First-principles data

| Crystal | Symmetry | System | Functional | Remark | γ_eng at τ_peak [%] |
|---|---|---|---|---|---|
| RhSi | P213, cubic | B20 structure, relaxed shear on (001) along [010] | RPBE | not checked against measurements | 15.8 |